DFT results

Ge6Rh7Sc4 (space group No. 229) by r²SCAN → volume 15.8 Å³/atom
C2N2TaTi3 (space group No. 166) by r²SCAN → net moment 0.00 μB/atom
MgO32Pt7S8 (space group No. 2) by r²SCAN → bulk modulus 26 GPa
Ti3Tc2Ga (space group P4/mmm) by r²SCAN → volume 15.1 Å³/atom